Task: estimate the r2SCAN+rVV10 result for a (1 0 0)-oriented ZnLi2SiS4 surface [I-4].
Answer: specific surface energy 0.7 J m-2

Q: What does DFT-r2SCAN give for a (1 1 0)-oriented ordered Ba0.5Sr0.5TiO3 surface [P4mm] (remark: may be polar)?
A: The specific surface energy is 3.6 J m-2.

Task: estimate the DFT-r2SCAN result for a (1 0 0)-oriented GaCuGeTe4 surface [I-4].
Answer: specific surface energy 0.3 J m-2

Q: What does DFT-r2SCAN give for the (0001) surface of Gd6IrO12 [R-3]?
A: The specific surface energy is 0.9 J m-2.

Q: What does DFT-r2SCAN give for the (20-21) surface of vanadium gallium carbide V3GaC2 [P63/mmc]?
A: The specific surface energy is 2.2 J m-2.

Task: estimate the DFT-r2SCAN result for a (0 0 1)-oriented Pd8Ge2Si surface [C2/m].
Answer: specific surface energy 1.4 J m-2

Task: estimate the r2SCAN+rVV10 result for the (11-20) surface of magnesium aluminum sulfide Mg3Al2S6 [R3].
Answer: specific surface energy 0.7 J m-2

Task: estimate the DFT-r2SCAN result for a (1 0 0)-oriented HfSi2O6 surface [C2/c].
Answer: specific surface energy 1.1 J m-2

Task: estimate the r2SCAN+rVV10 result for the (21-33) surface of Ti-Nb-Mo compound Ti2Nb3Mo4 [P-3m1].
Answer: specific surface energy 3.1 J m-2

Q: What does DFT-r2SCAN give for the (210) surface of MgRu2Sb [Fm-3m]?
A: The specific surface energy is 1.9 J m-2.

Task: estimate the DFT-r2SCAN result for the (0 1 1) surface of Fe-Pd compound Fe3Pd13 [Amm2].
Answer: specific surface energy 1.7 J m-2

Q: What does DFT-r2SCAN give for the (3 1 0) surface of zinc scandium sulfide ZnSc2S4 [Fd-3m]?
A: The specific surface energy is 0.8 J m-2.

Task: estimate the r2SCAN+rVV10 result for the (001) surface of SbSeI [Pnma].
Answer: specific surface energy 0.3 J m-2

Q: What does DFT-r2SCAN give for the (21-31) surface of Er-Fe-Al compound Er2Fe3Al [R-3m]?
A: The specific surface energy is 1.7 J m-2.

Task: estimate the r2SCAN+rVV10 result for the (101) surface of Ag2AlBS4 [I-4].
Answer: specific surface energy 0.5 J m-2

Q: What does r2SCAN+rVV10 give for a (1 1 3)-oriented SbTeSe3 surface [P21/m]?
A: The specific surface energy is 0.1 J m-2.

Task: estimate the DFT-r2SCAN result for the (10-11) surface of YMn6Sn6 [P6/mmm].
Answer: specific surface energy 0.9 J m-2

Task: estimate the DFT-r2SCAN result for the (1 1 0) surface of zinc hafnium nitride ZnHfN2 [Pna21].
Answer: specific surface energy 1.7 J m-2

Q: What does r2SCAN+U+rVV10 give for the (21-30) surface of MoBr3 [P63/mcm]?
A: The specific surface energy is 0.1 J m-2.

Q: What does DFT-r2SCAN give for a (1 1 2)-oriented tetragonal Mo5Si3 surface [I4/mcm]?
A: The specific surface energy is 2.5 J m-2.

Q: What does DFT-r2SCAN give for a (0 1 1)-oriented TiC2O6 surface [P21/c]?
A: The specific surface energy is 0.6 J m-2.

Q: What does DFT-r2SCAN give for a (1 0 3)-oriented Th5GeSe4 surface [Immm] (remark: perhaps lowered by a distortion)?
A: The specific surface energy is 0.9 J m-2.

Task: estimate the DFT-r2SCAN result for the (10-11) surface of rhombohedral PbNb2O6 [R3m].
Answer: specific surface energy 0.9 J m-2

Q: What does DFT-r2SCAN give for the (1 1 1) surface of niobium iron boride Nb3Fe20B6 [Fm-3m]?
A: The specific surface energy is 2.4 J m-2.

Q: What does DFT-r2SCAN give for the (11-23) surface of Y-Rh compound YRh3 [P63/mmc]?
A: The specific surface energy is 2.1 J m-2.

Q: What does DFT-r2SCAN give for the (1 0 2) surface of magnesium zinc platinum oxide MgZnPtO4 [P4122] (remark: may be polar)?
A: The specific surface energy is 1.9 J m-2.

Q: What does DFT-r2SCAN give for the (021) surface of Li2Sm2Si3 [Cmcm]?
A: The specific surface energy is 1.2 J m-2.

Task: estimate the DFT-r2SCAN result for the (21-30) surface of Th-Mn-Co compound ThMnCo4 [P-6m2].
Answer: specific surface energy 1.9 J m-2

Q: What does DFT-r2SCAN give for the (10-12) surface of BaMn2As2 [P-3m1] (remark: may be polar)?
A: The specific surface energy is 0.8 J m-2.

Task: estimate the DFT-r2SCAN result for a (2 2 -1)-oriented K3BAs2 surface [C2/c].
Answer: specific surface energy 0.3 J m-2

Task: estimate the DFT-r2SCAN result for the (1 1 0) surface of strontium niobium oxide Sr3Nb2O7 [I4/mmm].
Answer: specific surface energy 1.2 J m-2

Q: What does r2SCAN+rVV10 give for a (1 -2 0)-oriented ordered Ag2Te0.5S2.5 surface [P-1]?
A: The specific surface energy is 0.5 J m-2.